Sc2CuGa3 (P3m1)
functional: PET-OMAD-S (machine-learned potential)
volume: 17 Å³/atom

CoNi3Se4 (P-43m), -0.5% biaxial strain in the (110) plane
functional: HSE
remark: doubtful
calculated band gap: 0.0 eV

HfTi2Ga4 (Immm, No. 71)
functional: GGA-PBEsol
lattice constant a: 3.141 Å
lattice constant b: 4.093 Å
lattice constant c: 17.54 Å
density: 8.147 g/cm³
mean distance to the nearest neighbour: 2.573 Å

Pb3ZnS4 (P-43m)
functional: MACE-MPA-0 (machine-learned potential)
formation energy: -0.4 eV/atom